When the (112̄0) surface of NbO₃Sr [R3̄c] (slab thickness = 11.4 Å) is calculated with DFT-r2SCAN, the electronic DOS in a window of about ±0.2 eV centered on the Fermi energy is 0.361 states/eV per atom.